DFT results

- ZnPS3 on MoO3: r2SCAN+rVV10 (remark: unreliable, as it has next to no gap) interlayer adhesion energy 9.47 meV Å⁻², interlayer spacing 3.05 Å, interfacial dipole step ΔV -0.337 eV